Simulation summary

C3H7MnNO7 (space group P212121) by r2SCAN+U+rVV10 → Neel temperature 12 K, mean field temperature 17 K, Curie Weiss temperature -17 K, magnon bandwidth 1.7 meV, fastest magnon speed 1.0 km/s, slowest magnon speed 0.72 km/s